DFT results

compound & space group & case & theory & remark & result \\
\hline
Ru₈Si & No. 12 & - & GFN1-xTB (tight binding) & - & volume 14 Å³ per atom \\
Zr₂V₃Pt(101̄0) surface & No. 194 & 13.2 Å thick film & r²SCAN+SOC & - & calculated band gap 0.0 eV \\
YPtCuGa2 & P4/nmm & - & r2SCAN meta-GGA & - & density of states within about 0.4 eV of the Fermi level 0.486 states/eV per atom \\
BeAl2SiN4 & I-42m & Cd substituting for Al, 1 in 16 & r2SCAN meta-GGA & - & net spin moment of the cell 1 μB; largest spin moment on one atom 0.129 μB \\
VWIr₂ & No. 123 & neutral interstitial He atom, 32 atoms per supercell & r2SCAN meta-GGA & - & largest shift of a host atom 0.303 Å \\
CaVAs₂O₈(100) surface & No. 12 & 4.0 Å thick film & r2SCAN meta-GGA & doubtful: it includes the strain energy of another functional's geometry & surface energy 1.6 J/m² \\
SrZn₂Sn₂(010) surface & No. 11 & 9.0 Å thick film & PBEsol+D3(BJ) & - & work function 3.8 eV \\
Co6BGe2 & P-62m & - & r2SCAN meta-GGA & - & density of states within about 0.4 eV of the Fermi level 0.811 states/eV per atom; spin polarisation near the Fermi level -71.24 %; largest spin moment on one atom 1.349 μB \\
Fe₅Al₈ & No. 217 & Al-site Pd (12-fold site), 1 of 16 replaced & DFT (PBEsol) & - & density of states within about 0.4 eV of the Fermi level 0.590 states/eV per atom; spin polarisation near the Fermi level -29.71 %; largest spin moment on one atom 1.971 μB \\
Sc3NiGa3Si2 & P31m & neutral Ni-on-Si antisite, 27-atom cell, from the pure elements & PET-OMat-S (machine-learned potential) & - & formation energy -0.1 eV \\
VPd₂Zn & No. 123 & neutral Zn-site vacancy, supercell size: 32 atoms, reference: pure elements & r²SCAN+SOC & doubtful: it includes the strain energy of another functional's geometry & formation energy 1.5 eV \\
InGeBr₃ & No. 148 & - & DFT (PBEsol) & - & volume 33 Å³ per atom \\
FeNi₄Al(100) surface & No. 12 & 7.6 Å thick film & MACE-MPA-0 (machine-learned potential) & - & surface energy 2.5 J/m² \\
Lu₂S₂Te(010) surface & No. 71 & 13.1 Å thick film & HISS & - & ionization energy 6.2 eV \\
Hg4SeTe3 & P-4m2 & I substituting for Se, 1 in 4 & r2SCAN meta-GGA & - & lattice constant a 4.671 Å; lattice constant c 12.85 Å; mean distance from the doped site to its 4 nearest neighbours 3.188 Å; change in volume per atom 2.685 % \\
LaCoSb₂ & No. 129 & neutral La-site vacancy, 32 atoms per supercell & DFT (PBEsol) & - & density of states within about 0.4 eV of the Fermi level 0.692 states/eV per atom; spin polarisation near the Fermi level -5.22 %; largest spin moment on one atom 0.784 μB \\
La3Rh2In3 & P-62m & - & HSEsol & - & volume 25 Å³ per atom \\
tricalcium uranate & No. 148 & neutral interstitial H atom, 40 atoms per supercell & HSE06 hybrid DFT & - & calculated widest gap near the Fermi level 1.823 eV; calculated gap between filled and empty levels 1.595 eV; net spin moment of the cell 1 μB; largest spin moment on one atom 0.830 μB \\
YAlCO & R-3m & (11-20) surface, 8.6 Å film & r²SCAN+D3(BJ)-ATM & - & ionization energy 3.3 eV \\
Cd5HgS4Te2 & P1 & As substituting for S (site 3 of 4), 1 in 16 & DFT (PBEsol) & - & substitution energy 1.9 eV \\
BaAgGa6 & P4/mmm & - & r²SCAN+D3(BJ) & doubtful: the average over energy may be far from the value at the Fermi level itself, and can even change the other way & density of states within about 0.4 eV of the Fermi level 0.290 states/eV per atom \\
lithium zirconate(100) surface & No. 65 & 8.4 Å thick film & rigid-ion Morse (force field) & - & surface energy 1.5 J/m² \\
MoNi₂Cu(110) surface & No. 123 & 3.7 Å thick film & HSE06 hybrid DFT & - & work function 4.6 eV \\
Rb₂TlBr₃(100) surface & No. 71 & 9.5 Å thick film & HSE06 hybrid DFT & - & ionization energy 5.7 eV \\
CaNiGa₄ & No. 51 & Ni-site Au, 1 of 4 replaced & DFT (PBEsol) & - & density of states within about 0.4 eV of the Fermi level 0.348 states/eV per atom \\
In₃Al₄As₄Sb₃ & No. 8 & neutral In on the Sb site (site 1 of 3), supercell size: 42 atoms, reference: pure elements & MACE-MPA-0 (machine-learned potential) & - & formation energy 1.3 eV \\
TaZn₃(0001) surface & No. 194 & 6.7 Å thick film & r2SCAN meta-GGA & - & surface energy 2.0 J/m² \\
praseodymium oxysulfide & No. 164 & - & HSE06 hybrid DFT & doubtful & calculated band gap 3.0 eV \\
Hf₃ZrC₄(110) surface & No. 123 & 4.6 Å thick film & HISS & - & density of states within about 0.2 eV of the Fermi level 0.056 states/eV per atom \\
Co₂PtCu₂ & No. 71 & - & r2SCAN meta-GGA & - & calculated band gap 0.0 eV \\
Mg₆AuGa & No. 139 & - & r2SCAN meta-GGA & - & formation energy -0.2 eV per atom \\
Ni₃RhAg₂Cu₆ & No. 107 & - & SevenNet-0 (machine-learned potential) & - & bulk modulus 150 GPa \\